DFT results

- In2P3N5 (I-4m2, tetragonal), 2 GPa: GGA-PBEsol computed band gap 0.00 eV
- cesium potassium niobium oxide CsK2Nb3O9 (P3m1, trigonal): r²SCAN electron effective mass 1.24 m_e
- lead calcium fluoride PbCaF4 (P4/mmm, tetragonal): GGA-PBEsol volume 15.1 Å³/atom
- strontium palladium copper germanide SrPdCuGe2 (I-4m2, tetragonal): PET-OMAD-S (machine-learned potential) shear modulus (Hill average) 36.41 GPa, Young's modulus (Hill average) 94.86 GPa, elastic constant C11 140.2 GPa, elastic constant C12 32.08 GPa, elastic constant C13 62.69 GPa, elastic constant C33 127.2 GPa